optB86b-vdW predicts that Nb<sub>3</sub>B<sub>4</sub> [Immm, orthorhombic] has a ΔH<sub>f</sub> of -0.78 eV atom⁻¹.
LDA gives CoPdS<sub>2</sub> [P-6m2, hexagonal] a ΔH<sub>f</sub> of -0.37 eV atom⁻¹.
r²SCAN predicts that Hf4TiPt3 [Cmmm] has a ΔH<sub>f</sub> of -0.80 eV atom⁻¹.
BEEF-vdW predicts that Cu<sub>3</sub>AuIn<sub>5</sub>Sn<sub>3</sub> [Cm, monoclinic] (remark: doubtful: it includes the strain energy of another functional's geometry) has a ΔH<sub>f</sub> of 0.00 eV atom⁻¹.
AM05 predicts that LaRuGe [P4/nmm, tetragonal] has a ΔH<sub>f</sub> of -0.68 eV atom⁻¹.
r²SCAN+SOC gives PtRu<sub>8</sub> [I4/mmm, tetragonal] a ΔH<sub>f</sub> of 0.07 eV atom⁻¹.
HSE06 gives PbZnS2 [I-42d] (remark: doubtful: it relaxed to a cell whose proportions differ from the given one's by over 8%) a ΔH<sub>f</sub> of -0.59 eV atom⁻¹.
RPA@r²SCAN gives CaIn<sub>2</sub> [R-3m, rhombohedral] a ΔH<sub>f</sub> of -0.21 eV atom⁻¹.